Computed values

According to ωB97M-V//r2SCAN+rVV10, the ligand transfer F* + SiCl4 → Cl* + SiFCl3, which hands Cl to the added Zn atom (originally bonded to 5 F) on ZnF₂(110) with an extra ZnF₂ formula unit (periodic surface cell, 1.65 nm² in area) (remark: r2SCAN+rVV10 missed its lab check on barriers; a barrierless path may exist) has an intrinsic activation energy (relative to the adsorbed reactant) of 0.12 eV, a TS energy relative to separated reactants of -0.61 eV and an Ea,rev (from the adsorbed products) of 0.80 eV. At the HSE06 on r2SCAN geometries level, a Ga atom (bonded to 4 O; 3.78 Å from the defect) at an O vacancy holding one H (charge -1; as H on metal; the missing O was bonded to 1 In and 2 Ga; nearest metals In at 1.8 Å, Ga at 2.0 Å, Ga at 2.2 Å, Ga at 3.3 Å and Ga at 3.5 Å) in amorphous In-Ga oxide (In:Ga = 1:5) (remark: such values missed their lab check; a learned potential made the glass; metals trap two of the electrons, and in HSE06 such forms are almost never as stable as charge +1) shows a NQCC C_Q for Ga-71 of 23.3 MHz. At the r2SCAN+rVV10 level, the reaction Al-O + HF → Al-F + H-O of one molecule with one Al-O bond in a-MgAl₂O₄ (at one 1.76 Å bond picked for a low transition state, with the attacked Al bonded to 4 O, and the leaving O to 2 Al and 1 Mg at angles of 109° and 151° to the bond, with the molecule beside it, before it reacts) (remark: a learned potential made the glass; other bonds change too) shows an atoms-in-molecules (AIM) charge on the Al undergoing attack of 2.48 e, a QTAIM charge of the leaving O atom of -1.62 e, a partial charge (Bader) on the molecule's F of -0.82 e and a net atomic charge of the transferred H from Bader analysis of 0.72 e. At the HSE06 on r2SCAN geometries level, an extra Ba atom in amorphous La2O3 (Fermi level at mid-gap) (remark: not checked against measurements; a learned potential made the glass) shows a minimum-energy charge state q of 2 e. At the r²SCAN level, an In atom (neighbours O at 2.11, 2.14, 2.15, 2.27 and 2.35 Å; H at 1.93 Å; nearest metal In at 3.19 Å; 1.93 Å from the defect) at an O vacancy holding one H (charge +1; as H on metal; the missing O was bonded to 4 In; nearest metals In at 2.1 Å, In at 2.2 Å, In at 2.3 Å, In at 2.8 Å and In at 3.8 Å) in amorphous multicomponent oxide with In, Ga and Zn cations in a mole ratio of 4:1:1 (remark: not checked against measurements; a learned potential made the glass; without the cell's charged background, about 0.2 eV higher per unit of positive charge; with the core hole its sign may differ) shows an initial-state ΔBE(In 1s) vs. the In mean in the defect-free film of 0.39 eV and an initial-state In 1s core-level binding energy shift relative to the same atom in the defect-free structure of 0.31 eV. According to r2SCAN+rVV10, Re adatom on free-standing O-doped 1H-WS₂ monolayer (one upper-face S replaced by O) (in its most strongly bound position) (remark: a lower state that displaces an atom of the sheet isn't counted) has an out-of-plane position relative to the sheet center plane of -1.53 Å, a Bader partial charge of rhenium of 0.66 e, a m_Hirshfeld(Re) of 0.31 Bohr magnetons, a total magnetic moment of 1 Bohr magnetons, a minimum Re–S distance of 2.23 Å and a minimum Re–W distance of 2.25 Å. According to r2SCAN+rVV10, one Br atom on free-standing monolayer h-BN with a Stone-Wales defect (the relaxed defect's two sides differ, and one is called the upper, at the transition state for passing through) (remark: bonds of the sheet break open; new bonds form within the sheet; the guest pulls one of the sheet's atoms from its place; the atom heals the defect) has an out-of-plane height above the sheet mid-plane of -0.07 Å, an AIM atomic charge q(Br) of -0.66 e, a m_Br within the PAW augmentation sphere of 0.00 Bohr magnetons, a distance d(Br–B) from the guest Br to the sheet's closest B of 1.85 Å, a largest shift in position of a sheet atom of 3.27 Å and an energy cost of deforming the sheet of 5.55 eV. At the PBEsol ΔSCF on r2SCAN geometries level, a Ti atom (bonded to 5 N at 2.11 to 2.16 Å and 1 Si at 2.78 Å; 1.9 Å from the defect's centre; in the electrode's outer plane) at an O vacancy (1.9 Å into the amorphous SiO2 from the electrode's outer plane) in a stack of amorphous SiO2 between TiN(001) electrodes with 1.7 more O per nm² (remark: atoms' shifts narrowly missed their lab check; one small model of the interface) shows a ΔEB(Ti 2p) relative to the same atom in the defect-free system of -0.43 eV, an initial-state term of ΔEB(Ti 2p) relative to the same atom in the defect-free model of -0.32 eV and a Ti 2p chemical shift due to final-state effects, relative to the same atom in the defect-free system of -0.11 eV. According to r²SCAN, a pair made of a Si substitutional on As and an O substitutional on As (SiAs–OAs) in zinc-blende gallium arsenide (charge 0, Cs symmetry, local vibrational mode: the 2nd highest of 6) has a Δω_harm (²⁸Si→³⁰Si at defect Si) of -10.8 1/cm. According to LDA, a parallel bilayer of CdI2-type ZnBr2 on SnSe2 sliding from AbC AbC to AbC BcA stacking (registry given bottom first, anions in caps, strained to a shared lattice constant a) (remark: not checked against measurements; the LDA lacks long-range dispersion) has an AbC AbC-stacked interlayer binding energy of 8.92 meV/Å^2. At the r2SCAN+rVV10 with HSE06 band edges level, interstitial Co in rhombohedral Bi2Te3 (R-3m) (remark: a lower state may be missing; a charge may not be stable; such peaks were too low in GaN; this method missed its lab check on levels) shows a luminescence band maximum for radiative capture of an electron by the defect with charge +2 of 0.33 eV. According to HSE06-D3(BJ)//r2SCAN+rVV10, the etch step (*O)SiF3 + HF(g) + HF(g) → *OH + HF(g) + SiF4(g) (HF breaking the last Si-O back bond, with a second HF as the proton's relay; once the site has reacted with 2 HF) on hydroxylated α-quartz SiO₂(101̄0) with 7.6 vicinal silanols nm⁻² (simulation box with 1.31 nm² in-plane area) has a calculated Eg of the thin slab before reaction, surface states included of 7.29 eV, a vacuum-referenced highest occupied eigenvalue of the slab prior to the step of -9.28 eV, an E_LUMO − E_vac of the slab before reaction of -2.00 eV, a calculated post-step slab gap (thin slab, incl. surface states, free of gaseous products) of 7.48 eV, a highest occupied orbital energy ε_HOMO of the slab relative to E_vac (post-step, any volatile product removed) of -9.43 eV and a vacuum-aligned lowest unoccupied level of the product slab, free of gaseous products of -1.95 eV.